Computed values

Crystal & Symmetry & Case & Theory & Remark & Vacuum work function [eV] \\
\hline
TaW$_3$Mo$_8$(001) & Immm & slab thickness = 9.4 Å & DFT (PBEsol) & - & 4.05 \\
Ta$_3$Nb$_4$Rh(110) & P4/mmm & slab thickness = 6.9 Å & hybrid DFT (HSE06) & - & 4.58 \\
RhIn$_2$(10-10) & P-62m & slab thickness = 12.8 Å & HISS & - & 4.11 \\
Pt$_4$In(100) & I4/m & slab thickness = 9.4 Å & mBEEF & - & 5.17 \\
VPtS$_4$ & C2/m & ultrathin sheet, 1-layer slab & r²SCAN+rVV10 & - & 6.26 \\
Hf2TaSSe5 & - & Bi substituting for Ta in a sheet, 1 in 5 & hybrid DFT (HSE06) & - & 5.05 \\
ZrTe$_3$ (zirconium tritelluride) & - & neutral $\mathrm{Zr_{Te}}$ defect (next to 4 Zr) in a sheet, 32-atom host supercell & hybrid DFT (HSE06) & doubtful & 5.08 \\
CaMgSc$_2$Zn$_4$(10-10) & R-3m & slab thickness = 5.4 Å & r²SCAN+rVV10 & - & 3.21 \\
Y$_3$AuZn$_2$(11-20) & P-3m1 & slab thickness = 12.5 Å & HSE12 & - & 3.58 \\
MgLaNi$_2$Ga$_2$(11-20) & P-3m1 & slab thickness = 6.3 Å & HSE12s & - & 3.83 \\
Mg2Y6C & C2/m & (001) surface, 5.7 Å film & DFT (PBEsol) & - & 3.57 \\
PdPt$_2$NiGe$_2$(11-20) & P3m1 & slab thickness = 6.0 Å & DFT (r2SCAN) & - & 4.84 \\